{"compound": "Ir", "space_group": "Fm-3m", "system": "randomly placed V atoms on Ir sites, 2.9 per 100 lattice sites, atoms at rest, averaged over directions", "method": "PBEsol + Kubo-Greenwood", "remark": "spin-orbit coupling, which is left out, would probably raise it", "electrical resistivity in the T → 0 limit [μΩ·cm]": 6.4, "ρ_res/c (c = defect concentration) [μΩ cm per % of sites]": 2.2}
{"compound": "Rh", "space_group": "Fm-3m", "system": "randomly placed S atoms on Rh sites, 2.9 per 100 lattice sites, atoms at rest, averaged over directions", "method": "r²SCAN + Kubo-Greenwood on PBEsol geometries", "remark": "not fully relaxed", "electrical resistivity in the T → 0 limit [μΩ·cm]": 12.2, "ρ_res/c (c = defect concentration) [μΩ cm per % of sites]": 4.2}
{"compound": "ruthenium aluminide (RuAl)", "space_group": "Pm-3m, No. 221", "system": "random substitution of ruthenium by zinc, Ru-site fraction 24%, overall site fraction 11.8/100, no phonons, direction-averaged", "method": "LDA + Kubo-Greenwood on PBEsol geometries", "electrical resistivity in the T → 0 limit [μΩ·cm]": 96.7, "ρ_res/c (c = defect concentration) [μΩ cm per % of sites]": 8.2}